AcCdSbO [P4/nmm, #129] was studied in r2SCAN shifted to the HSE06 gap, where its computed onset above band gap equals 0.75 eV, its onset of direct absorption at 10 per μm equals 2.60 eV, its direct absorption at 589 nm equals 1.6 per μm and its efficiency of an ideal solar cell 0.5 μm thick by direct absorption equals 12.6 %. CaPtAu3 [Cmcm, #63] was studied in r2SCAN, where its computed band gap with spin-orbit coupling equals 0.00 eV. V4AgGaC2 [P-6m2, #187] was studied in r2SCAN, where its mean Bader basin volume (V) equals 9.6 Å³, its mean Bader basin volume (Ag) equals 19.6 Å³, its mean Bader basin volume (Ga) equals 17.9 Å³ and its mean Bader basin volume (C) equals 10.6 Å³. Rb2Y2SnS6 [C2/m] was studied in r2SCAN+rVV10, where its electron mass (along b) equals 0.51 m_e, its electron mass (along a) equals 0.51 m_e and its electron mass (normal to the ab plane) equals 7.8 m_e.